First-principles data

* Ta₂Ni₃Ir in R3̄m, at the lattice parameters of Ta₂CoNi₃: r²SCAN+rVV10 DOS near EF (about ±0.2 eV) 0.982 states/eV per atom
* InAlAsBi in Pmmn, at the lattice parameters of InAlAsSb: r²SCAN-L DOS near EF (about ±0.2 eV) 0.350 states/eV per atom
* ZrS in P4/nmm, -0.8% (110) biaxial strain: HSE12s DOS near EF (about ±0.2 eV) 0.550 states/eV per atom
* Ta3W2V in P4/mmm: rSCAN DOS near EF (about ±0.2 eV) 1.025 states/eV per atom
* Ag3Al in Cmmm: LDA (VWN) DOS near EF (about ±0.2 eV) 0.281 states/eV per atom, ⟨vF⟩ 9.709 10⁵ m/s
* BaLa₂Ru in R3m: PBEsol DOS near EF (about ±0.2 eV) 0.729 states/eV per atom, ⟨vF⟩ 2.538 10⁵ m/s
* In4AsSb3 in R3m, on the lattice of In4PSb3: r²SCAN+SOC DOS near EF (about ±0.2 eV) 0.022 states/eV per atom
* Pt₂CoAl₃ in P4/mmm: AM05 DOS near EF (about ±0.2 eV) 0.542 states/eV per atom